Simulation summary

Q: What does r2SCAN give for BaPt2Sb2 (space group C2/m, monoclinic)?
A: The density ρ is 10.51 g/cc, the formation energy with respect to competing phases is -35 meV atom⁻¹, the energy of cohesion is 4.60 eV atom⁻¹ and the total density of states (TDOS) at EF is 0.50 per eV per atom.

Q: What does r2SCAN give for C2MoV (space group R-3m, rhombohedral)?
A: The density ρ is 7.36 g/cc, the formation energy with respect to competing phases is 183 meV atom⁻¹, the energy of cohesion is 6.58 eV atom⁻¹ and the total density of states (TDOS) at EF is 0.55 per eV per atom.